O6 Sr4 Zr1 [R-3c], temperature: 300, mass of: Zr, mass: 43.0 / Boltzmann equation in the hybrid HSE06, with Zr's mass set to 43 / average κ_L at 300 K (HSE06 BTE, one element's mass modified) 2.61 W/(m K) / κ_L along the highest-κ_L direction with one element's mass modified (BTE, HSE06, 300 K) 3.66 W/(m K) / lattice thermal conductivity along the least conductive direction at 300 K (BTE, HSE06, atomic mass of one element changed) 2.08 W/(m K) / ratio of maximum to minimum directional lattice thermal conductivity at 300 K from the Boltzmann transport equation with HSE06 and a modified atomic mass for one element 1.76 / average κ_L without isotope scattering at 300 K (HSE06 BTE, one element's mass modified) 2.61 W/(m K) / average fractional linewidth Γ/ω at T = 300 K from the HSE06 phonon BTE with a fictitious mass for one atomic species 3.12 %
Cu2 O2 Sr1 [I4_1/amd], temperature: 300, mass of: Sr, mass: 137.3 / Boltzmann equation in the hybrid HSE06, with Sr's mass set to 137.3 / average κ_L at 300 K (HSE06 BTE, one element's mass modified) 1.92 W/(m K) / κ_L along the highest-κ_L direction with one element's mass modified (BTE, HSE06, 300 K) 1.94 W/(m K) / lattice thermal conductivity along the least conductive direction at 300 K (BTE, HSE06, atomic mass of one element changed) 1.91 W/(m K) / ratio of maximum to minimum directional lattice thermal conductivity at 300 K from the Boltzmann transport equation with HSE06 and a modified atomic mass for one element 1.02 / average κ_L without isotope scattering at 300 K (HSE06 BTE, one element's mass modified) 1.92 W/(m K) / average fractional linewidth Γ/ω at T = 300 K from the HSE06 phonon BTE with a fictitious mass for one atomic species 7.58 %
wurtzite-derived Mg2SbN3 [Cmc21], temperature: 300, grain: 50, mass of: Sb, mass: 24.3 / Boltzmann equation in the hybrid HSE06, with Sb's mass set to 24.3 / average κ_L at 300 K (HSE06 BTE, one element's mass modified) 61.78 W/(m K) / κ_L along the highest-κ_L direction with one element's mass modified (BTE, HSE06, 300 K) 69.61 W/(m K) / lattice thermal conductivity along the least conductive direction at 300 K (BTE, HSE06, atomic mass of one element changed) 54.51 W/(m K) / ratio of maximum to minimum directional lattice thermal conductivity at 300 K from the Boltzmann transport equation with HSE06 and a modified atomic mass for one element 1.28 / average κ_L without isotope scattering at 300 K (HSE06 BTE, one element's mass modified) 65.78 W/(m K) / average fractional linewidth Γ/ω at T = 300 K from the HSE06 phonon BTE with a fictitious mass for one atomic species 0.44 %
MgCN2 [R-3m], temperature: 300, grain: 20, mass of: Mg, mass: 112.4 / Boltzmann equation in the hybrid HSE06, with Mg's mass set to 112.4 / average κ_L at 300 K (HSE06 BTE, one element's mass modified) 10.09 W/(m K) / κ_L along the highest-κ_L direction with one element's mass modified (BTE, HSE06, 300 K) 14.29 W/(m K) / lattice thermal conductivity along the least conductive direction at 300 K (BTE, HSE06, atomic mass of one element changed) 8.00 W/(m K) / ratio of maximum to minimum directional lattice thermal conductivity at 300 K from the Boltzmann transport equation with HSE06 and a modified atomic mass for one element 1.79 / average κ_L without isotope scattering at 300 K (HSE06 BTE, one element's mass modified) 10.37 W/(m K) / average fractional linewidth Γ/ω at T = 300 K from the HSE06 phonon BTE with a fictitious mass for one atomic species 2.76 %
Cr1 F7 Mg1 Sr1 [P2_1/c], temperature: 300, mass of: Sr, mass: 137.3 / Boltzmann equation in the hybrid HSE06, with Sr's mass set to 137.3 (remark: without scattering by spins) / average κ_L at 300 K (HSE06 BTE, one element's mass modified) 1.17 W/(m K) / κ_L along the highest-κ_L direction with one element's mass modified (BTE, HSE06, 300 K) 1.38 W/(m K) / lattice thermal conductivity along the least conductive direction at 300 K (BTE, HSE06, atomic mass of one element changed) 1.00 W/(m K) / ratio of maximum to minimum directional lattice thermal conductivity at 300 K from the Boltzmann transport equation with HSE06 and a modified atomic mass for one element 1.38 / average κ_L without isotope scattering at 300 K (HSE06 BTE, one element's mass modified) 1.17 W/(m K) / HSE06 phonon BTE thermal conductivity in the a direction at 300 K with a modified mass for one atomic species 1.00 W/(m K)
Bi1 Li3 S3 [R-3], temperature: 300, mass of: Li, mass: 69.7 / Boltzmann equation in the hybrid HSE06, with Li's mass set to 69.7 / average κ_L at 300 K (HSE06 BTE, one element's mass modified) 1.24 W/(m K) / κ_L along the highest-κ_L direction with one element's mass modified (BTE, HSE06, 300 K) 1.26 W/(m K) / lattice thermal conductivity along the least conductive direction at 300 K (BTE, HSE06, atomic mass of one element changed) 1.23 W/(m K) / ratio of maximum to minimum directional lattice thermal conductivity at 300 K from the Boltzmann transport equation with HSE06 and a modified atomic mass for one element 1.03 / average κ_L without isotope scattering at 300 K (HSE06 BTE, one element's mass modified) 1.25 W/(m K) / average fractional linewidth Γ/ω at T = 300 K from the HSE06 phonon BTE with a fictitious mass for one atomic species 6.60 %
Ag2 Ge1 Te4 Zn1 [I-4], temperature: 300, mass of: Ge, mass: 118.7 / Boltzmann equation in the hybrid HSE06, with Ge's mass set to 118.7 / average κ_L at 300 K (HSE06 BTE, one element's mass modified) 1.63 W/(m K) / κ_L along the highest-κ_L direction with one element's mass modified (BTE, HSE06, 300 K) 1.63 W/(m K) / lattice thermal conductivity along the least conductive direction at 300 K (BTE, HSE06, atomic mass of one element changed) 1.62 W/(m K) / ratio of maximum to minimum directional lattice thermal conductivity at 300 K from the Boltzmann transport equation with HSE06 and a modified atomic mass for one element 1.01 / average κ_L without isotope scattering at 300 K (HSE06 BTE, one element's mass modified) 1.64 W/(m K) / average fractional linewidth Γ/ω at T = 300 K from the HSE06 phonon BTE with a fictitious mass for one atomic species 3.44 %
Cu1 Sc5 Se4 [I4/m], temperature: 300, grain: 20, mass of: Cu, mass: 197.0 / Boltzmann equation in the hybrid HSE06, with Cu's mass set to 197 (remark: without scattering by electrons; metallic, and in good metals electrons carry most of the heat; the lattice part leaves out scattering by electrons, so may be too high) / average κ_L at 300 K (HSE06 BTE, one element's mass modified) 9.79 W/(m K) / κ_L along the highest-κ_L direction with one element's mass modified (BTE, HSE06, 300 K) 15.02 W/(m K) / lattice thermal conductivity along the least conductive direction at 300 K (BTE, HSE06, atomic mass of one element changed) 7.17 W/(m K) / ratio of maximum to minimum directional lattice thermal conductivity at 300 K from the Boltzmann transport equation with HSE06 and a modified atomic mass for one element 2.09 / average κ_L without isotope scattering at 300 K (HSE06 BTE, one element's mass modified) 10.23 W/(m K) / HSE06 phonon BTE thermal conductivity in the a direction at 300 K with a modified mass for one atomic species 7.17 W/(m K)
Mg4 Nb2 O9 [P-3c1], temperature: 300, mass of: Nb, mass: 50.9 / Boltzmann equation in the hybrid HSE06, with Nb's mass set to 50.9 / average κ_L at 300 K (HSE06 BTE, one element's mass modified) 7.85 W/(m K) / κ_L along the highest-κ_L direction with one element's mass modified (BTE, HSE06, 300 K) 8.11 W/(m K) / lattice thermal conductivity along the least conductive direction at 300 K (BTE, HSE06, atomic mass of one element changed) 7.71 W/(m K) / ratio of maximum to minimum directional lattice thermal conductivity at 300 K from the Boltzmann transport equation with HSE06 and a modified atomic mass for one element 1.05 / average κ_L without isotope scattering at 300 K (HSE06 BTE, one element's mass modified) 7.93 W/(m K) / average fractional linewidth Γ/ω at T = 300 K from the HSE06 phonon BTE with a fictitious mass for one atomic species 1.77 %
chalcopyrite MgSiAs2 [I-42d], temperature: 300, mass of: Mg, mass: 65.4 / Boltzmann equation in the hybrid HSE06, with Mg's mass set to 65.4 / average κ_L at 300 K (HSE06 BTE, one element's mass modified) 12.62 W/(m K) / κ_L along the highest-κ_L direction with one element's mass modified (BTE, HSE06, 300 K) 13.03 W/(m K) / lattice thermal conductivity along the least conductive direction at 300 K (BTE, HSE06, atomic mass of one element changed) 11.79 W/(m K) / ratio of maximum to minimum directional lattice thermal conductivity at 300 K from the Boltzmann transport equation with HSE06 and a modified atomic mass for one element 1.11 / average κ_L without isotope scattering at 300 K (HSE06 BTE, one element's mass modified) 12.98 W/(m K) / average fractional linewidth Γ/ω at T = 300 K from the HSE06 phonon BTE with a fictitious mass for one atomic species 0.67 %
ordered Mg0.5Zn0.5Se0.5S0.5 [P3m1], temperature: 300, mass of: Mg, mass: 65.4 / Boltzmann equation in the hybrid HSE06, with Mg's mass set to 65.4 / average κ_L at 300 K (HSE06 BTE, one element's mass modified) 15.79 W/(m K) / κ_L along the highest-κ_L direction with one element's mass modified (BTE, HSE06, 300 K) 17.16 W/(m K) / lattice thermal conductivity along the least conductive direction at 300 K (BTE, HSE06, atomic mass of one element changed) 13.05 W/(m K) / ratio of maximum to minimum directional lattice thermal conductivity at 300 K from the Boltzmann transport equation with HSE06 and a modified atomic mass for one element 1.31 / average κ_L without isotope scattering at 300 K (HSE06 BTE, one element's mass modified) 16.73 W/(m K) / average fractional linewidth Γ/ω at T = 300 K from the HSE06 phonon BTE with a fictitious mass for one atomic species 1.30 %
Ba3(BO3)As [P63/mmc], temperature: 300, mass of: Ba, mass: 40.0 / Boltzmann equation in the hybrid HSE06, with Ba's mass set to 40 / average κ_L at 300 K (HSE06 BTE, one element's mass modified) 1.94 W/(m K) / κ_L along the highest-κ_L direction with one element's mass modified (BTE, HSE06, 300 K) 2.08 W/(m K) / lattice thermal conductivity along the least conductive direction at 300 K (BTE, HSE06, atomic mass of one element changed) 1.65 W/(m K) / ratio of maximum to minimum directional lattice thermal conductivity at 300 K from the Boltzmann transport equation with HSE06 and a modified atomic mass for one element 1.26 / average κ_L without isotope scattering at 300 K (HSE06 BTE, one element's mass modified) 1.95 W/(m K) / average fractional linewidth Γ/ω at T = 300 K from the HSE06 phonon BTE with a fictitious mass for one atomic species 3.05 %
Be1 Hg3 S4 [I-42m], temperature: 300, mass of: Hg, mass: 112.4 / Boltzmann equation in the hybrid HSE06, with Hg's mass set to 112.4 / average κ_L at 300 K (HSE06 BTE, one element's mass modified) 1.52 W/(m K) / κ_L along the highest-κ_L direction with one element's mass modified (BTE, HSE06, 300 K) 1.56 W/(m K) / lattice thermal conductivity along the least conductive direction at 300 K (BTE, HSE06, atomic mass of one element changed) 1.44 W/(m K) / ratio of maximum to minimum directional lattice thermal conductivity at 300 K from the Boltzmann transport equation with HSE06 and a modified atomic mass for one element 1.09 / average κ_L without isotope scattering at 300 K (HSE06 BTE, one element's mass modified) 1.52 W/(m K) / average fractional linewidth Γ/ω at T = 300 K from the HSE06 phonon BTE with a fictitious mass for one atomic species 5.04 %
Ba1 Li2 Mg1 O8 P2 [P-3], temperature: 300, mass of: Li, mass: 1.0 / Boltzmann equation in the hybrid HSE06, with Li's mass set to 1 / average κ_L at 300 K (HSE06 BTE, one element's mass modified) 3.08 W/(m K) / κ_L along the highest-κ_L direction with one element's mass modified (BTE, HSE06, 300 K) 3.43 W/(m K) / lattice thermal conductivity along the least conductive direction at 300 K (BTE, HSE06, atomic mass of one element changed) 2.39 W/(m K) / ratio of maximum to minimum directional lattice thermal conductivity at 300 K from the Boltzmann transport equation with HSE06 and a modified atomic mass for one element 1.43 / average κ_L without isotope scattering at 300 K (HSE06 BTE, one element's mass modified) 3.10 W/(m K) / average fractional linewidth Γ/ω at T = 300 K from the HSE06 phonon BTE with a fictitious mass for one atomic species 3.90 %
Ag1 La1 Te2 [P3m1], temperature: 300, mass of: La, mass: 175.0 / Boltzmann equation in the hybrid HSE06, with La's mass set to 175 / average κ_L at 300 K (HSE06 BTE, one element's mass modified) 1.36 W/(m K) / κ_L along the highest-κ_L direction with one element's mass modified (BTE, HSE06, 300 K) 1.56 W/(m K) / lattice thermal conductivity along the least conductive direction at 300 K (BTE, HSE06, atomic mass of one element changed) 0.94 W/(m K) / ratio of maximum to minimum directional lattice thermal conductivity at 300 K from the Boltzmann transport equation with HSE06 and a modified atomic mass for one element 1.67 / average κ_L without isotope scattering at 300 K (HSE06 BTE, one element's mass modified) 1.36 W/(m K) / average fractional linewidth Γ/ω at T = 300 K from the HSE06 phonon BTE with a fictitious mass for one atomic species 4.29 %
Cs2Mg3Te4 [Ibam], temperature: 300, mass of: Mg, mass: 72.0 / Boltzmann equation in the hybrid HSE06, with Mg's mass set to 72 / average κ_L at 300 K (HSE06 BTE, one element's mass modified) 0.50 W/(m K) / κ_L along the highest-κ_L direction with one element's mass modified (BTE, HSE06, 300 K) 0.64 W/(m K) / lattice thermal conductivity along the least conductive direction at 300 K (BTE, HSE06, atomic mass of one element changed) 0.33 W/(m K) / ratio of maximum to minimum directional lattice thermal conductivity at 300 K from the Boltzmann transport equation with HSE06 and a modified atomic mass for one element 1.96 / average κ_L without isotope scattering at 300 K (HSE06 BTE, one element's mass modified) 0.51 W/(m K) / average fractional linewidth Γ/ω at T = 300 K from the HSE06 phonon BTE with a fictitious mass for one atomic species 2.78 %
Ge1 Li2 Mg1 S4 [I-4], temperature: 300, mass of: Li, mass: 107.9 / Boltzmann equation in the hybrid HSE06, with Li's mass set to 107.9 / average κ_L at 300 K (HSE06 BTE, one element's mass modified) 3.37 W/(m K) / κ_L along the highest-κ_L direction with one element's mass modified (BTE, HSE06, 300 K) 3.61 W/(m K) / lattice thermal conductivity along the least conductive direction at 300 K (BTE, HSE06, atomic mass of one element changed) 3.26 W/(m K) / ratio of maximum to minimum directional lattice thermal conductivity at 300 K from the Boltzmann transport equation with HSE06 and a modified atomic mass for one element 1.11 / average κ_L without isotope scattering at 300 K (HSE06 BTE, one element's mass modified) 3.48 W/(m K) / average fractional linewidth Γ/ω at T = 300 K from the HSE06 phonon BTE with a fictitious mass for one atomic species 2.20 %
Ga1 Mg2 N4 P1 [Pmn2_1], temperature: 300, mass of: P, mass: 74.9 / Boltzmann equation in the hybrid HSE06, with P's mass set to 74.9 / average κ_L at 300 K (HSE06 BTE, one element's mass modified) 46.64 W/(m K) / κ_L along the highest-κ_L direction with one element's mass modified (BTE, HSE06, 300 K) 53.85 W/(m K) / lattice thermal conductivity along the least conductive direction at 300 K (BTE, HSE06, atomic mass of one element changed) 36.10 W/(m K) / ratio of maximum to minimum directional lattice thermal conductivity at 300 K from the Boltzmann transport equation with HSE06 and a modified atomic mass for one element 1.49 / average κ_L without isotope scattering at 300 K (HSE06 BTE, one element's mass modified) 47.79 W/(m K) / average fractional linewidth Γ/ω at T = 300 K from the HSE06 phonon BTE with a fictitious mass for one atomic species 0.62 %
Er4 Si3 [I-43d], temperature: 300, mass of: Si, mass: 87.5 / Boltzmann equation in the hybrid HSE06, with Si's mass set to 87.5 (remark: without scattering by electrons; metallic, and in good metals electrons carry most of the heat; the lattice part leaves out scattering by electrons, so may be too high) / average κ_L at 300 K (HSE06 BTE, one element's mass modified) 3.34 W/(m K) / κ_L along the highest-κ_L direction with one element's mass modified (BTE, HSE06, 300 K) 3.34 W/(m K) / lattice thermal conductivity along the least conductive direction at 300 K (BTE, HSE06, atomic mass of one element changed) 3.34 W/(m K) / ratio of maximum to minimum directional lattice thermal conductivity at 300 K from the Boltzmann transport equation with HSE06 and a modified atomic mass for one element 1.00 / average κ_L without isotope scattering at 300 K (HSE06 BTE, one element's mass modified) 3.37 W/(m K) / HSE06 phonon BTE thermal conductivity in the a direction at 300 K with a modified mass for one atomic species 3.34 W/(m K)
N4 Pb1 Sn1 Zn2 [Pmn2_1], temperature: 300, mass of: Sn, mass: 28.1 / Boltzmann equation in the hybrid HSE06, with Sn's mass set to 28.1 / average κ_L at 300 K (HSE06 BTE, one element's mass modified) 32.95 W/(m K) / κ_L along the highest-κ_L direction with one element's mass modified (BTE, HSE06, 300 K) 35.13 W/(m K) / lattice thermal conductivity along the least conductive direction at 300 K (BTE, HSE06, atomic mass of one element changed) 31.10 W/(m K) / ratio of maximum to minimum directional lattice thermal conductivity at 300 K from the Boltzmann transport equation with HSE06 and a modified atomic mass for one element 1.13 / average κ_L without isotope scattering at 300 K (HSE06 BTE, one element's mass modified) 33.77 W/(m K) / average fractional linewidth Γ/ω at T = 300 K from the HSE06 phonon BTE with a fictitious mass for one atomic species 0.72 %
chalcopyrite BeSiP2, temperature: 300, mass of: Be, mass: 28.0 / Boltzmann equation in the hybrid HSE06, with Be's mass set to 28 / average κ_L at 300 K (HSE06 BTE, one element's mass modified) 94.20 W/(m K) / κ_L along the highest-κ_L direction with one element's mass modified (BTE, HSE06, 300 K) 95.40 W/(m K) / lattice thermal conductivity along the least conductive direction at 300 K (BTE, HSE06, atomic mass of one element changed) 93.59 W/(m K) / ratio of maximum to minimum directional lattice thermal conductivity at 300 K from the Boltzmann transport equation with HSE06 and a modified atomic mass for one element 1.02 / average κ_L without isotope scattering at 300 K (HSE06 BTE, one element's mass modified) 94.95 W/(m K) / average fractional linewidth Γ/ω at T = 300 K from the HSE06 phonon BTE with a fictitious mass for one atomic species 0.28 %
Sc2GaP [Cmcm], temperature: 300, mass of: P, mass: 57.0 / Boltzmann equation in the hybrid HSE06, with P's mass set to 57 (remark: without scattering by electrons; metallic, and in good metals electrons carry most of the heat; the lattice part leaves out scattering by electrons, so may be too high) / average κ_L at 300 K (HSE06 BTE, one element's mass modified) 12.91 W/(m K) / κ_L along the highest-κ_L direction with one element's mass modified (BTE, HSE06, 300 K) 17.99 W/(m K) / lattice thermal conductivity along the least conductive direction at 300 K (BTE, HSE06, atomic mass of one element changed) 5.30 W/(m K) / ratio of maximum to minimum directional lattice thermal conductivity at 300 K from the Boltzmann transport equation with HSE06 and a modified atomic mass for one element 3.39 / average κ_L without isotope scattering at 300 K (HSE06 BTE, one element's mass modified) 13.01 W/(m K) / HSE06 phonon BTE thermal conductivity in the a direction at 300 K with a modified mass for one atomic species 15.44 W/(m K)
LaSiBO5 stillwellite [P3_1], temperature: 300, mass of: Si, mass: 72.6 / Boltzmann equation in the hybrid HSE06, with Si's mass set to 72.6 / average κ_L at 300 K (HSE06 BTE, one element's mass modified) 4.21 W/(m K) / κ_L along the highest-κ_L direction with one element's mass modified (BTE, HSE06, 300 K) 5.71 W/(m K) / lattice thermal conductivity along the least conductive direction at 300 K (BTE, HSE06, atomic mass of one element changed) 3.46 W/(m K) / ratio of maximum to minimum directional lattice thermal conductivity at 300 K from the Boltzmann transport equation with HSE06 and a modified atomic mass for one element 1.65 / average κ_L without isotope scattering at 300 K (HSE06 BTE, one element's mass modified) 4.24 W/(m K) / average fractional linewidth Γ/ω at T = 300 K from the HSE06 phonon BTE with a fictitious mass for one atomic species 1.47 %
B1 O4 Ta1 [I4_1/amd], temperature: 300, mass of: Ta, mass: 45.0 / Boltzmann equation in the hybrid HSE06, with Ta's mass set to 45 / average κ_L at 300 K (HSE06 BTE, one element's mass modified) 61.48 W/(m K) / κ_L along the highest-κ_L direction with one element's mass modified (BTE, HSE06, 300 K) 77.56 W/(m K) / lattice thermal conductivity along the least conductive direction at 300 K (BTE, HSE06, atomic mass of one element changed) 53.44 W/(m K) / ratio of maximum to minimum directional lattice thermal conductivity at 300 K from the Boltzmann transport equation with HSE06 and a modified atomic mass for one element 1.45 / average κ_L without isotope scattering at 300 K (HSE06 BTE, one element's mass modified) 61.90 W/(m K) / average fractional linewidth Γ/ω at T = 300 K from the HSE06 phonon BTE with a fictitious mass for one atomic species 0.49 %